Simulation summary

Within LAK on r2SCAN geometries, an O atom (bonded to 1 In, 1 Ga and 1 Zn; 2.90 Å from the defect) at an O vacancy holding one H (charge +1; as H on metal; the missing O was bonded to 1 In and 2 Zn; nearest metals Zn at 1.8 Å, In at 2.0 Å, Zn at 3.0 Å, Zn at 3.1 Å and Ga at 3.1 Å) in a-InGaZnO (In:Ga:Zn = 1:1:4) (remark: such values missed their lab check; a learned potential made the glass) is found to have a quadrupole coupling C_Q of ¹⁷O of 4.55 MHz.
Within r2SCAN+rVV10//rev-vdW-DF2, BO(ads) on Mo(321) (remark: the same calculation in rev-vdW-DF2 missed its lab check) is found to have a formation energy (against BH3(g), H2O(g) and H2(g)) of -3.33 eV.
Within PBEsol ΔSCF on r2SCAN+rVV10 geometries, a C atom (in C4H10O2Si; bonded to 2 H, O and C; one of 2 alike) of the adsorbed product of the step O-H* + O-Si(OEt)3* → (O)2Si(OEt)2* + EtOH (earlier: Si(OEt)4 binds at O-H and loses OEt as EtOH) on amorphous SiO2 with a surface OH density of 4.1 nm⁻² (surface concentration Γ = 0.69 nm⁻²) (remark: its lab check passed, but had no case like this; one small patch, and a learned potential made the glass; the surface is metastable, as it has a lower form; the product may have lower forms) is found to have a core-level C 1s binding energy (from the vacuum level of the adsorbate-free surface, calibrated to one measured line) of 292.17 eV.
Within r2SCAN, a Ga atom (bonded to 3 O and 1 H; to 4 O without the defect; 1.42 Å from the defect) at an O vacancy holding one H (charge -1; as H on metal; the missing O was bonded to 1 In, 1 Ga and 1 Zn; nearest metals Ga at 1.4 Å, In at 1.8 Å, Zn at 2.2 Å, In at 3.2 Å and Zn at 3.3 Å) in amorphous In-Ga-Zn oxide (In:Ga:Zn = 4:2:3) (remark: not checked against measurements; a learned potential made the glass; it may ionize in a larger cell; metals trap two of the electrons, and in HSE06 such forms are almost never as stable as charge +1; without the cell's charged background, about 0.2 eV higher per unit of positive charge; with the core hole its sign may differ) is found to have an initial-state Ga 1s binding-energy shift (relative to its element's mean in the defect-free film) of 0.23 eV and an initial-state Ga 1s binding-energy shift (relative to the same atom without the defect) of 0.16 eV.
the gas-phase dissociation ZrCpH⁺ → ZrCp⁺ + H was studied in ωB97M-V//ωB97X-D3(BJ) (remark: not checked against measurements), where its dissociation energy at 0 K equals 2.65 eV.
Within PBE0-D3(BJ)//ωB97X-D3(BJ), the unimolecular decomposition of MoCl2Br2(g) to MoCl2Br(g) and Br(g) (remark: not checked against measurements) is found to have a bond dissociation energy at 0 K of 2.86 eV.
Within LAK + Boltzmann transport with a constant mean free path, MoSi2-type Au2Al (space group I4/mmm) (at the r2SCAN equilibrium geometry) (remark: the same calculation in r2SCAN missed its lab check; the lattice has imaginary phonons at 295 K in one or more functionals) is found to have an apparent carrier density from the size of the mean Hall coefficient at 295 K of 3.71 ×10²² cm⁻³ and a Hall mobility at 295 K per nm of mean free path of 1.52 cm²/(V s).
Within CCSD(T) with measured sublimation enthalpies, the reaction Ru(EtCp)2(g) + 5 H2(g) → Ru(s) + 7 C2H4(g) is found to have a reaction enthalpy at 298 K of 2.69 eV.
(dimethylamino)trimethylsilane adsorbed on Cu(100), with half a layer of Cl in fourfold hollows (c(2×2)) (1.01 nm² periodic slab, gas held at 10 Pa) was studied in transition-state theory on optB88-vdW//r2SCAN+rVV10 (remark: not checked against measurements), where its log10 of the equilibrium fractional coverage by the intact molecule, ignoring reactions (250 °C) equals -6.2.
An In atom (bonded to 6 O; 3.97 Å from the defect) at an O vacancy holding one H (charge -1; as H on metal; the missing O was bonded to 1 In and 2 Ga; nearest metals Zn at 1.7 Å, In at 1.8 Å, In at 2.3 Å, In at 2.4 Å and Ga at 3.5 Å) in amorphous In-Ga-Zn oxide (In:Ga:Zn = 4:1:1) was studied in LAK on r2SCAN geometries (remark: such values missed their lab check, which had only other elements; a learned potential made the glass; metals trap two of the electrons, and in HSE06 such forms are almost never as stable as charge +1), where its quadrupole coupling C_Q of ¹¹⁵In equals -177 MHz.
A Ga atom (neighbours O at 1.80, 1.82, 1.84 and 1.88 Å; nearest metal Ga at 3.01 Å; 4.89 Å from the defect) at an O vacancy (charge +1; the missing O was bonded to 3 Ga; nearest metals Ga at 1.8 Å, Ga at 2.1 Å, Ga at 2.6 Å, Ga at 3.1 Å and Ga at 3.1 Å) in a-Ga-Zn-O (cation ratio Ga:Zn = 5:1) was studied in HSE06 on r2SCAN geometries (remark: not checked against measurements; a learned potential made the glass; this method's Ga and In couplings were 30 to 70% too small in two measured radicals; the isotropic part lacks core polarization; this form is never the stable one in HSE06), where its isotropic ⁶⁹Ga hyperfine coupling equals 22.1 MHz, its principal ⁶⁹Ga hyperfine value (smallest in size) equals 20.8 MHz, its principal ⁶⁹Ga hyperfine value (middle in size) equals 21.3 MHz and its principal ⁶⁹Ga hyperfine value (largest in size) equals 24.3 MHz.
the surface reaction Si2H6(ads) + F(ads) → SiH3SiH2(ads) + HF(ads) on Ir(111) bearing 7.8 preadsorbed F per nm² (A = 1.03 nm²) was studied in r2SCAN+rVV10//rev-vdW-DF2 (remark: the same calculation in rev-vdW-DF2 missed its lab check on clean surfaces' barriers; an adsorbed state may be short-lived; only a state on top of the layer, and a chemisorbed one may have been missed; it may split as it lands; only an estimate, as no saddle converged; a reactant or product has no intact minimum; the top lies below the separated reactants or products), where its activation barrier from the separately adsorbed reactants equals -0.92 eV.
Within r2SCAN ΔSCF, an O atom (bonded to 4 Hf at 2.16 to 2.37 Å; 4.4 Å into the amorphous HfO2 from the electrode's outer plane) in a stack of TiN(001)/a-HfO2/TiN(001) stack (remark: atoms' shifts narrowly missed their lab check; one small model of the interface; the stack has a lower, rebuilt form; the shift's zero is unsure by a few tenths of an eV) is found to have a core-level O 1s binding-energy shift (relative to the mean line 3 to 5.5 Å from the metal in the amorphous HfO2) of 0.40 eV.
Within HISS, a Si dangling bond (backed by three Si, a model of the Pb1 centre) with added O near the interface of SiO2/Si(001) (depth in Si = 0.7 Å, relative to interface 2) (remark: one site in one model; one charge is only metastable; a lower structure may be missing; the passivant also bonds to other atoms; the defect moves or rebonds away from this site; a nearby site is lower; the same calculation in HSE06 missed its lab check) is found to have a transition level above valence band of Si (0/-1) of 1.60 eV.
Within r2SCAN-D4//ωB97X-D3(BJ), neutral loss of NCO on electron ionization of gaseous SeH(NCO) (products: SeH⁺ + NCO + 2 e⁻) (remark: not checked against measurements) is found to have a thermochemical threshold energy at 0 K of 12.22 eV.
monoclinic Hf0.5Zr0.5O2, space group P21/c, doped with yttrium (12.5% of cation sites) and containing 3.12% compensating oxygen vacancies (polar-phase (001) in-plane lattice, ε_∥ = +2%, this phase in its lowest-energy epitaxial orientation, single quasirandom Hf14Zr14Y4O62 supercell) was studied in r2SCAN+rVV10 (remark: not checked against measurements), where its shortest edge of the pseudocubic cell equals 5.168 Å, its middle edge of the pseudocubic cell equals 5.181 Å and its longest edge of the pseudocubic cell equals 5.360 Å.
the formation of W(SiH2Br)Br4 from WBr5 and SiH2 via gas-phase insertion was studied in ωB97X-D3(BJ) (remark: the bond is only partly broken in the product), where its W-Br distance (broken bond, in the product) equals 2.80 Å, its W-Br Mayer bond order (broken bond, in the product) equals 0.38, its W-Si distance (new bond in the product) equals 2.50 Å, its W-Si Mayer bond order (new bond in the product) equals 0.84, its Si-Br distance (new bond in the product) equals 2.25 Å and its Si-Br Mayer bond order (new bond in the product) equals 0.97.
wurtzite Al0.75Sc0.25N with Zr on 6.25% of the cation sites and compensating vacancies on 2.08% of the cation sites (stress-free, one quasi-random Al32Sc12Zr3N48 cell) was studied in HSE06, where its static permittivity perpendicular to c (at fixed strain) equals 9.45 and its static permittivity along c (at fixed strain) equals 15.01.
a vanadium-substituted Mo site in free-standing monolayer 2H-MoSe2 was studied in HSE06 (remark: a hybrid suits the metal reservoir poorly; not checked against measurements), where its formation energy when neutral (from bcc V and bcc Mo) equals 0.18 eV.
gaseous NiF2 was studied in ωB97M-V//PBE0-D3(BJ), where its ground-state spin multiplicity equals 3.
Within RPBE on r2SCAN+rVV10 geometries, a shorted capacitor of wurtzite AlN (0001) between Si-ended NiSi2(111) electrodes (8 cation planes thick, fluorite-type NiSi2 strained to fit the film, abrupt single-domain model) (remark: not checked against measurements; the electrode is strained by up to 5.8%; an electrode reconstructed) is found to have an out-of-plane electric field in the film (negative if it opposes the polarization) of 5.4 MV/cm.
Within r2SCAN+rVV10, a slab model of the orthorhombic Pca21 ZrO2 (111) surface (free-standing, 5 cation layers) (polar axis along c, 1 O per surface replaced by 2 Cl each, per 46 Å² cell) (remark: not checked against measurements; it may have no barrier to the lower form; only metastable) is found to have an effective coordination number in cation layer 1 (counted from the polarization's positive face) of 5.7, an effective coordination number in cation layer 2 (counted from the polarization's positive face) of 6.4, an effective coordination number in cation layer 3 (counted from the polarization's positive face) of 6.4, an effective coordination number in cation layer 4 (counted from the polarization's positive face) of 6.2 and an effective coordination number in cation layer 5 (counted from the polarization's positive face) of 5.8.
SiH3(NMe2) adsorbed on bare Ge(100), with buckled dimers (p(2×2)) (coverage 0.78 per nm², intact) was studied in RPBE-D3//r2SCAN+rVV10 (remark: the same calculation in r2SCAN+rVV10 missed its lab check), where its adsorption energy (negative if bound) equals -0.96 eV.
Within HSE06 on r2SCAN geometries, an In atom (bonded to 5 O; to 6 O without the defect; 2.82 Å from the defect) at an O vacancy (charge 0; the missing O was bonded to 1 In, 2 Ga and 1 Zn; nearest metals Ga at 1.6 Å, Ga at 1.7 Å, Zn at 1.8 Å, In at 2.8 Å and Ga at 3.2 Å) in a-InGaZnO (In:Ga:Zn = 1:3:6) (remark: such values missed their lab check, which had only other elements; a learned potential made the glass; the sign means little, as η is near 1) is found to have a quadrupole coupling C_Q of ¹¹⁵In of -355 MHz.
cation-deficient wurtzite Al0.75Sc0.25N with 2.08% of cation sites vacant to compensate Hf on 6.25% of cation sites (film orientation (0001), 0% biaxial strain, Al32Sc12Hf3N48 simulation cell, one quasi-random structure) was studied in LDA (remark: the same calculation in r2SCAN+rVV10 missed its lab check), where its optical permittivity perpendicular to c equals 5.38 and its optical permittivity along c equals 5.76.
Within r2SCAN-D4//ωB97X-D3(BJ), the gas-phase dissociation Hf(OMe)4(NHMe2) → Hf(OMe)3(NHMe2) + OCH3 (remark: not checked against measurements) is found to have a bond dissociation energy at 0 K of 4.90 eV.
Within r2SCAN, the hydrogen interstitial paired with carbon on the oxygen site (H_i–C_O) in alpha-Al2O3 (charge +1, C1 symmetry, local vibrational mode: the highest of 3, mainly a stretch of C-H) is found to have a share of the mode's kinetic energy (on the defect's H) of 0.93, a share of the mode's kinetic energy (on the defect's C) of 0.07 and an angle of the motion from the c axis (for the defect's H) of 78 degrees.
Within r2SCAN, Al on Si's site next to Al on Si's site in diamond cubic Si (space group Fd-3m) (in its lowest form at each charge) (remark: the pair may not be bound) is found to have a relaxation volume (charge -2, Fermi level at the valence band top) of 10.7 Å³, a relaxation volume (charge -2, Fermi level at the conduction band bottom) of 16.4 Å³, a slope of the formation energy with tensile biaxial strain in the (001) plane (charge -2, Fermi level at the valence band top) of -82 meV/% and a slope of the formation energy with tensile strain under uniaxial stress along [110] (charge -2, Fermi level at the valence band top) of -38 meV/%.
the gas-phase ion-pair formation e⁻ + Hf(NMe2)(OEt) → Hf(OEt)⁺ + NMe2⁻ + e⁻ was studied in PBE0-D3(BJ)//ωB97X-D3(BJ) (remark: not checked against measurements), where its thermochemical threshold energy at 0 K equals 9.41 eV.
Within r2SCAN+rVV10, the reaction Cl* + BuSH → SBu* + HCl (BuSH = butanethiol) on m-HfO2(-111) with surface chlorine in both bridging (6.9 nm⁻²) and terminal (2.3 nm⁻²) positions (supercell area of 1.31 nm²) (remark: includes the strain of a crowded layer) is found to have a H-Cl distance at the transition state (a bond that the reaction forms) of 1.71 Å, a S-Hf distance at the transition state (a bond that the reaction forms) of 2.82 Å, a H-S distance at the transition state (a bond that the reaction breaks) of 1.46 Å, a Cl-Hf distance at the transition state (a bond that the reaction breaks) of 3.65 Å, a lower bound on the transition state's imaginary frequency of 87 cm-1 and a zero-point correction to the transition-state energy (relative to the separated reactants) of 0.00 eV.
Within r2SCAN-D4//ωB97X-D3(BJ), the gas-phase dissociative electron attachment e⁻ + MoCp(CO)3 → Mo(CO)3⁻ + Cp (remark: not checked against measurements) is found to have a thermochemical threshold energy at 0 K of 2.34 eV.
Within r2SCAN, threefold-coordinated Si atom bonded to two N and one O, close to the Si4O5N2/Si(001) interface (4.1 Å into the amorphous Si4O5N2 from interface 1, total charge 0, reaction: Si-H + H′2 → Si-H′ + HH′) (remark: one path at one site in one model; only H's modes are counted; not checked against measurements) is found to have a zero-point correction to the forward barrier (with hydrogen) of 0.024 eV, a zero-point correction to the forward barrier (with deuterium) of 0.017 eV, a zero-point correction to the reverse barrier (with hydrogen) of 0.033 eV, a zero-point correction to the reverse barrier (with deuterium) of 0.023 eV, a zero-point correction to the reaction energy (with hydrogen) of -0.009 eV and a zero-point correction to the reaction energy (with deuterium) of -0.006 eV.